DFT results

Formula, System, Functional, e²qQ/h of ²⁷Al [MHz], Local spin population from Voronoi analysis [electrons]
aluminum nitride (AlN), "Y_Al–Ti_Al complex, charge 0, spin 1/2, about Cs symmetry, nucleus: Al with 4 N at 1.88 to 1.92 Å, 2.99 Å from the atom with the most spin", r2SCAN on HSE06 geometries, 2.70, 0.009